Simulation summary

a-S0.8As0.12Ge0.08 was studied in r2SCAN+rVV10 (remark: a learned potential made the glass), where its density ρ equals 2.499 g/cm³, its Young's modulus equals 10.972 GPa, its mean number of nearest neighbours equals 2.280, its bond length (mean) equals 2.181 Å and its energy of formation equals -0.050 eV per atom.
Within r2SCAN+rVV10, amorphous Hf59Al41 oxynitride with 42% N (remark: a learned potential made the glass) is found to have a density ρ of 7.57 g/cm³.
amorphous germanium-arsenic-selenium (30 at.% Ge, 40 at.% As and 30 at.% Se) was studied in r2SCAN+rVV10 (remark: a learned potential made the glass), where its density ρ equals 4.69 g/cm³.
Within r2SCAN+rVV10, amorphous silicon yttrium oxynitride (Si0.61Y0.39O1.119N0.457) (remark: a learned potential made the glass) is found to have a density ρ of 3.855 g/cm³, a Young's modulus of 114.781 GPa, a mean coordination of the cations of 5.026, a bond length (mean) of 2.023 Å and an energy of formation of -2.739 eV per atom.
a-Ta0.64Hf0.27Si0.09Ox was studied in r2SCAN+rVV10 (remark: a learned potential made the glass), where its density ρ equals 7.658 g/cm³, its Young's modulus equals 104.984 GPa, its mean coordination of the cations equals 5.690, its bond length (mean) equals 1.982 Å and its energy of formation equals -3.188 eV per atom.
a-HfTiOx (Hf:Ti = 72:28) was studied in r2SCAN+rVV10 (remark: a learned potential made the glass), where its density ρ equals 8.090 g/cm³, its Young's modulus equals 145.098 GPa, its mean coordination of the cations equals 6.295, its bond length (mean) equals 2.069 Å and its energy of formation equals -3.605 eV per atom.
Within r2SCAN+rVV10, a-Ti0.46Ge0.33Ta0.21Ox (remark: a learned potential made the glass) is found to have a density ρ of 4.688 g/cm³, a Young's modulus of 84.202 GPa, a mean coordination of the cations of 5.041, a bond length (mean) of 1.881 Å and an energy of formation of -2.712 eV per atom.
Within r2SCAN, Co0.74B0.14Si0.07Al0.05 metallic glass (remark: a learned potential made the glass) is found to have a density ρ of 7.84 g/cm³.